| formula | theory | band offset VBM(MgBe<sub>2</sub>N<sub>2</sub>) − VBM(MgO) [eV] | band offset CBM(MgBe<sub>2</sub>N<sub>2</sub>) − CBM(MgO) [eV] |
|---|---|---|---|
| MgBe<sub>2</sub>N<sub>2</sub>(10-11)/MgO(100) interface | r2SCAN+rVV10 with HSE06 band edges | 2.67 | 1.41 |